Simulation summary

gas-phase ion-pair formation e⁻ + SnMe2(vinyl) → SnMe2⁺ + C2H3⁻ + e⁻
functional: r2SCAN-D4//ωB97X-D3(BJ)
remark: not checked against measurements
thermochemical threshold energy at 0 K: 9.06 eV

gas-phase ion-pair process e⁻ + GeH(OH) → GeH⁺ + OH⁻ + e⁻
functional: r2SCAN-D4//ωB97X-D3(BJ)
remark: not checked against measurements
thermochemical threshold energy at 0 K: 10.59 eV